Calculated properties

- interstitial H2O (molecular or as 2 OH) in low-density amorphous InGaZnO4 (ρ = 5.24 g/cm³), at a site beside a void where it rests at charge 0 as two hydroxyls, with O bonded to Zn at 2.10 Å, Zn at 2.25 Å, In at 2.26 Å, and O bonded to Ga at 1.93 Å, Zn at 1.95 Å: DFT-HSE06 (remark: a learned potential made the glass; not checked against measurements, and a related check on crystals missed; one site in one model) relative energy of the two-OH form (intact molecule taken as zero) -0.03 eV
- one added water molecule (whole or as two hydroxyls) in amorphous In-Ga oxide (In:Ga = 3:1), at a site beside a void where it rests at charge 0 as two hydroxyls, with O bonded to Ga at 2.17 Å, In at 2.21 Å, In at 2.29 Å, and O bonded to In at 2.16 Å, In at 2.19 Å, In at 2.35 Å: DD-PBE0 (remark: a learned potential made the glass; not checked against measurements, and a related check on crystals missed; one site in one model) relative energy of the two-OH form (intact molecule taken as zero) -1.47 eV
- H2O impurity (one molecule, intact or as two OH) in amorphous 1:3:2 In-Ga-Zn oxide, at a site beside a void where it rests at charge 0 as two hydroxyls, with O bonded to Ga at 1.89 Å, Zn at 2.00 Å, Zn at 2.28 Å, and O bonded to Ga at 1.94 Å, Zn at 1.99 Å: HSE06 (relaxed in HSE06) (remark: a learned potential made the glass; not checked against measurements, and a related check on crystals missed; one site in one model) relative energy of the two-OH form (intact molecule taken as zero) -0.91 eV
- one added water molecule (whole or as two hydroxyls) in amorphous In-Ga oxide (In:Ga = 1:2), at a site beside a void where it rests at charge 0 as two hydroxyls, with O bonded to Ga at 1.85 Å, Ga at 2.02 Å, and O bonded to Ga at 1.84 Å, Ga at 1.87 Å: DFT-r2SCAN (remark: a learned potential made the glass; not checked against measurements, and a related check on crystals missed; one site in one model) relative energy of the two-OH form (intact molecule taken as zero) -1.35 eV
- H2O impurity (one molecule, intact or as two OH) in amorphous 5:1:6 In-Ga-Zn oxide, at a site beside a void where it rests at charge 0 as two hydroxyls, with O bonded to In at 2.18 Å, In at 2.29 Å, In at 2.34 Å, and O bonded to Zn at 1.98 Å, In at 2.18 Å: DFT-HSE06 (remark: a learned potential made the glass; not checked against measurements, and a related check on crystals missed; one site in one model; includes a lasting rearrangement of the glass) relative energy of the two-OH form (intact molecule taken as zero) -0.42 eV
- H2O impurity (one molecule, intact or as two OH) in amorphous 10:1:1 In-Ga-Zn oxide, at a site beside a void where it rests at charge 0 as two hydroxyls, with O bonded to In at 2.24 Å, In at 2.24 Å, In at 2.25 Å, and O bonded to Zn at 1.95 Å, In at 2.15 Å: DFT-HSE06 (remark: a learned potential made the glass; not checked against measurements, and a related check on crystals missed; one site in one model) relative energy of the two-OH form (intact molecule taken as zero) -0.32 eV
- one added water molecule (whole or as two hydroxyls) in amorphous Ga-Zn oxide (Ga:Zn = 1:2), at a site beside a void where it rests at charge 0 as two hydroxyls, with O bonded to Ga at 1.92 Å, Zn at 2.13 Å, Zn at 2.16 Å, and O bonded to Ga at 1.86 Å, Zn at 2.16 Å: DFT-HSE06 (remark: a learned potential made the glass; not checked against measurements, and a related check on crystals missed; one site in one model) relative energy of the two-OH form (intact molecule taken as zero) -0.14 eV
- one added water molecule (whole or as two hydroxyls) in amorphous Ga-Zn oxide (Ga:Zn = 1:1), at a site beside a void where it rests at charge 0 as two hydroxyls, with O bonded to Ga at 1.88 Å, Ga at 1.98 Å, and O bonded to Ga at 2.00 Å, Ga at 2.14 Å, Ga at 2.20 Å: DFT-HSE06 (remark: a learned potential made the glass; not checked against measurements, and a related check on crystals missed; one site in one model) relative energy of the two-OH form (intact molecule taken as zero) -0.15 eV